Computed values

[PW91] hexagonal NbSi2: density of states within about 0.2 eV of the Fermi level = 0.391 states/eV per atom
[DFT-PBEsol] Cs2SnF6 (No. 225): mean electronic relative permittivity = 2.131, long-wavelength refractive index (mean over directions) = 1.460, birefringence (extraordinary less ordinary index) = 0.000
[DFT-PBEsol] ScCrGe2 (Cmcm), on the lattice of YCrGe2: mean distance to the nearest neighbour = 2.571 Å, mean distance from the Sc site to its 15 nearest neighbours = 3.306 Å
[PBE+U] CuFeSe2O8 (C2/m): net moment = 0.00 μB/atom
[PET-OMat-S (machine-learned potential)] Mn2CoCuSb2 (R3m) (remark: without LO-TO splitting): top optical phonon = 235 cm-1
[PBE+U] LiHgMnF6 (No. 15): energy of formation = -2.54 eV/atom
[rev-vdW-DF2] Cd4Se3S (P-43m): volume = 28.7 Å³/atom
[PET-OMat-S+D3(BJ) (machine-learned potential)] Zn5Se2Te3 (I-4m2): bulk modulus = 53 GPa